Computed values

| Formula | Case | Theory | Remark | Result |
|---|---|---|---|---|
| amorphous form of InGaZnO4 | Ga atom (bonded to 4 O; 3.79 Å from the defect) at an O vacancy (charge 0; the missing O was bonded to 1 In, 1 Ga and 1 Zn; nearest metals Zn at 1.7 Å, Ga at 1.7 Å, In at 2.5 Å, Ga at 2.6 Å and In at 2.9 Å) | HSE06 on r2SCAN geometries | such values missed their lab check; a learned potential made the glass; includes a lasting rearrangement of the glass | ⁷¹Ga quadrupole coupling C_Q (eQV_zz/h) 32.9 MHz |
| amorphous form of Ga2O3 | Ga atom (bonded to 6 O; 3.31 Å from the defect) at an O vacancy holding one H (charge -1; as H on metal; the missing O was bonded to 3 Ga; nearest metals Ga at 1.1 Å, Ga at 1.6 Å, Ga at 2.5 Å, Ga at 3.1 Å and Ga at 3.4 Å) | r2SCAN meta-GGA | such values missed their lab check; a learned potential made the glass; metals trap two of the electrons, and in HSE06 such forms are almost never as stable as charge +1 | ⁷¹Ga quadrupole coupling C_Q (eQV_zz/h) 8.5 MHz; EFG asymmetry parameter η 0.56 |